Computed values

1. Ga2AlAs2Bi [I-4m2]: PBEsol+D3(BJ) ΔHf -0.13 eV/atom
2. Al2AsSb [Cm]: DFT-PBE (remark: doubtful: it includes the strain energy of another functional's geometry) ΔHf -0.31 eV/atom
3. trirutile Fe2TeO6, ferromagnetic: DFT-PBEsol ΔHf -1.20 eV/atom
4. Mg3ZnSeTe3 [R3m]: AM05 ΔHf -0.75 eV/atom
5. ZnSnSeTe [Pm]: DFT (LDA) ΔHf -0.27 eV/atom
6. TiWCN [R3m]: DFT-r2SCAN ΔHf -0.79 eV/atom
7. Al2InAs2Sb [Imm2]: DFT (LDA) ΔHf -0.30 eV/atom
8. WMoS2Se2 [Pm]: DFT-PBE (remark: doubtful: it includes the strain energy of another functional's geometry) ΔHf -0.78 eV/atom